Simulation summary

According to HSE, K2Na(O2)2 (Ibam) has a computed minimum direct band gap of 0.33 eV. At the HSE level, EuPd(IO₃)₄ (P1) shows a computed electronic band gap of 0.5 eV. According to HSE, WMoTe₃Se (P6̄m2) has a computed minimum direct band gap of 0.38 eV, a computed electronic band gap E_g with SOC included of 0.05 eV and a computed spin-orbit-corrected direct band-gap energy of 0.05 eV. According to r²SCAN, Hf₂CrAl₃ (R3̄m) has a magnitude of the spin contribution to the hafnium magnetic moment in the presence of SOC of 0.40 μB and a magnitude of the spin contribution to the chromium magnetic moment in the presence of SOC of 2.84 μB. According to r²SCAN shifted to the HSE06 gap, RbCOF₃ (P2₁/c) has a refractive index in the long-wavelength limit of 1.42, a high-frequency dielectric constant of 2.01, a n(589 nm) of 1.42, a birefringence in the long-wavelength limit of 0.028, a refractive-index anisotropy at 589 nm of 0.029 and a reciprocal dispersive power of 110. At the r²SCAN level, Gd2YCuAl3Si2 (Amm2) shows an electronic DOS at the Fermi energy of 0.41 per eV per atom. According to r²SCAN+U, KPuF₆ (P3̄1c) has a formation energy relative to the convex hull of 0.0 meV per atom and a calculated density of 4.19 g/cc. According to r²SCAN, Sc₅IrAg₄ (P4/mmm) has an absorptive part of the interband relative permittivity at 0.5 eV of 46, an absorptive part of the interband relative permittivity at 0.75 eV of 17, an absorptive part of the interband relative permittivity at 1 eV of 10, an absorptive part of the interband relative permittivity at 1.25 eV of 8.1, an absorptive part of the interband relative permittivity at 1.5 eV of 7.7 and an absorptive part of the interband relative permittivity at 2 eV of 6.5.